2H-carborundum (P6₃mc, No. 186), (0001) in-plane biaxial strain of +2%, no out-of-plane cell relaxation by GFN1-xTB (tight binding) -> energy relative to the unstrained cell 13.99 meV/atom, mean in-plane stress, positive in tension 9.497 GPa